Simulation summary

| Compound | Symmetry | Case | Functional | Remark | ΔE<sub>sub</sub> [eV] |
|---|---|---|---|---|---|
| L12 Pt<sub>3</sub>In | Pm-3m | W<sub>In</sub> defect, substitution level 1/8 | r²SCAN+SOC | - | -0.14 |
| A15 Ti<sub>3</sub>Ir | Pm-3n | Sb<sub>Ti</sub> defect, substitution level 1/24 | r²SCAN | - | -0.19 |
| 2H-gold | - | Zn<sub>Au</sub> defect, substitution level 1/36 | WC | doubtful: it includes the strain energy of another functional's geometry | -0.76 |
| scheelite-type strontium molybdate(VI) | I4<sub>1</sub>/a | Cd<sub>Sr</sub> defect, substitution level 1/4 | GGA-PBEsol | - | 5.31 |